{"formula": "rhodium", "sg": "Fm-3m, no. 225", "case": "unsupported 1.76-nm-thick nanosheet with (111) faces, made, slab of 8 atomic layers, ordered N adlayer (8 atoms/nm²) on the top surface", "xc": "RPBE on rescaled r2SCAN geometries", "remark": "functionals differ widely on its moments", "density of states at the Fermi level (per atom of the conductor) [states/(eV atom)]": 1.55}
{"formula": "tungsten", "sg": "Im-3m, no. 229", "case": "unsupported 0.46-nm-thick nanosheet with (111) faces, made, 5 monolayers", "xc": "r2SCAN meta-GGA", "density of states at the Fermi level [states/(eV atom)]": 0.533}